Compound; Space group; Case; Method; Remark; Result; experiment
Sr4IrS6; R-3c, No. 167; -; DFT-LDA; -; computed band gap 0.00 eV; -
La2PdZnO6; R-3, No. 148; Pd_La^0, 30-atom simulation cell; r2SCAN meta-GGA; -; "net spin moment of the cell 1.001 μB; largest spin moment on one atom 0.561 μB"; -
ordered Sn0.5Ge0.5; P-4m2, No. 115; As_Ge (next to 2 Ge and 2 Sn), site fraction 1/16; HSE06 hybrid DFT; -; density of states within about 0.4 eV of the Fermi level 0.111 states/eV per atom; -
B2 IrAl; Pm-3m, No. 221; Rh_Ir, site fraction 1/16; r2SCAN meta-GGA; -; density of states within about 0.4 eV of the Fermi level 0.320 states/eV per atom; -
Y5Bi4S(110) surface; I4/m, No. 87; 20.4-Å-thick slab; r2SCAN+SOC; -; density of states within about 0.2 eV of the Fermi level 0.300 states/eV per atom; -
TaW3(010) surface; Immm, No. 71; 6.7-Å-thick slab; WC; doubtful: it includes the strain energy of another functional's geometry; surface energy 3.48 J/m²; -
Zr4CoPt; P4/mcc; (101) surface, 6.2 Å film; HSE06 hybrid DFT; -; computed band gap 0.00 eV; -
KTaO3; C2/m, No. 12; -; r2SCAN meta-GGA; -; "computed widest gap near the Fermi level 4.572 eV; computed gap between filled and empty levels 4.572 eV"; KTaO3 (perovskite): band gap = 3.5 eV (indirect)